DFT results

Within ωB97X-D3(BJ), the reactant complex of the gas-phase protolysis RhCl3 + CH3SH → Rh(CH3S)Cl2 + HCl (singlet) is found to have a Hirshfeld group charge Q of the atoms originating from the first reactant of -0.41 e.

The band of the antisymmetric Mo-O stretch of O bonded to Mo and Y (2 modes per cell) at the reacting site after the step O-H* + MoO2Cl2 → O-MoO2Cl* + HCl on hydroxylated bixbyite Y<sub>2</sub>O<sub>3</sub>(111) slab carrying 3.1 bridge-bonded OH per nm² (1.9 nm² cell) was studied in rev-vdW-DF2 (remark: such values missed their lab check in r2SCAN+rVV10; the product may have lower forms), where its mean harmonic wavenumber weighted by IR intensity equals 884 1/cm.

Within rev-vdW-DF2, HfS2 (space group P-3m1) (1T polytype, in tension along [0001], other stresses relaxed) (remark: the same calculation in r2SCAN+rVV10 missed its lab check) is found to have an ideal tensile strength (first maximum of the true stress) of 1.60 GPa.

Within all-electron r2SCAN ΔSCF on r2SCAN+rVV10 geometries, a Cl atom (bonded to Nb; Cl-Nb 2.27 Å; one of 3 alike) of gaseous niobium pentachloride (NbCl5) (isolated molecule) (remark: its lab check passed, but lacked some of these elements) is found to have a Cl 2p3/2 BE shift (reference: Cl attached to H in HCl vapor) of -1.26 eV.

Within rev-vdW-DF2, the band of the Ge-H stretch of GeH bonded to three Ge (one mode per cell) beside the reacting site before the step GeH4(g) → GeH3* + H* (at two bonded surface atoms (bare Ge and bare Ge)) on otherwise H-covered Ge(110) (1.4 nm² cell) is found to have a wave number (harmonic) of 1924 1/cm.

The metal atom (of those within 4 Å) whose 1s level changes most at interstitial H (charge +1) in amorphous InGaZnO4 of low density (5.24 g/cm³) was studied in LAK ΔSCF on r2SCAN geometries (remark: not checked against measurements; a learned potential made the glass; some sites include a lasting rearrangement of the glass), where its dispersion (1 s.d.) of zinc 2p core-level shifts among the 16 such sites occupied by zinc equals 0.29 eV.

Within r2SCAN+rVV10, interstitial Pt inside the layer in free-standing monolayer 2H-MoTe2 (remark: not checked against measurements) is found to have a binding energy of the free neutral atom to the sheet (positive if bound) of 4.16 eV.

A freestanding nanowire (growth direction [100], diameter 1.71 nm) of tetragonal niobium phosphide (NbP) (space group #109) (48 atoms per repeat, as Nb24P24, 300 K, current along the wire) was studied in RPBE on rescaled r2SCAN geometries (remark: not checked against measurements), where its ballistic conductance G<sub>b</sub> equals 6.19 G₀, its ballistic Landauer conductance per cross-sectional area G/A equals 0.206 ×10¹⁵ S/m², its ballistic conductance per area normalized to the bulk value equals 3.32, its (σ/τ)/(σ/τ)_bulk at equal constant τ equals 1.04 and its ratio of majority-spin to total ballistic conductance equals 59 %.